When the reaction Hf-O + HBr → Hf-Br + H-O of one molecule with one Hf-O bond in a-Hf2Si2O5N2 (at one 2.02 Å bond picked for a low transition state, with the attacked Hf bonded to 3 O and 2 N, and the leaving O to 1 Si and 1 Hf at an angle of 104° to the bond) is calculated with transition-state theory on r2SCAN+rVV10 (remark: not checked against measurements; a learned potential made the glass; the attacked bond doesn't fully break; no tunnelling or back reaction), the log10 of the prefactor in s⁻¹ (including the zero-point term, 25 °C) is 13.4, the log10 of the prefactor in s⁻¹ (including the zero-point term, 400 °C) is 13.2 and the log10 of the prefactor in s⁻¹ (including the zero-point term, 900 °C) is 13.2.